Simulation summary

Compound  Symmetry  Case  Theory  Remark  Result
orthorhombic hafnium dioxide (HfO₂)  Pca2₁  V_O, charge -1, spin 1/2, on the O site with 4 Hf at a mean 2.18 Å, about C1 symmetry, nucleus: Hf with 6 O at 2.04 to 2.23 Å, 3.38 Å from the atom with the most spin  HSE06  hardly checked against measurements for such a metal; the electron may be partly the host's own; the orbital term is left out, and may be large; the isotropic part lacks core polarization  A_iso(¹⁷⁷Hf) 74.2 MHz; b(¹⁷⁷Hf) in A∥ = a + 2b 5.56 MHz
gaseous SF2Cl  -  name: chlorodifluorosulfur  binary-encounter-Bethe (BEB) theory on Hartree-Fock orbitals with an ωB97M-V threshold  not checked against measurements  Maxwell-averaged electron ionisation rate coefficient ⟨σv⟩ at T_e = 2 eV 9.6e-17 m³/s; Maxwell-averaged electron ionisation rate coefficient ⟨σv⟩ at T_e = 3 eV 9.4e-16 m³/s; Maxwell-averaged electron ionisation rate coefficient ⟨σv⟩ at T_e = 5 eV 7.2e-15 m³/s; Maxwell-averaged electron ionisation rate coefficient ⟨σv⟩ at T_e = 10 eV 4.3e-14 m³/s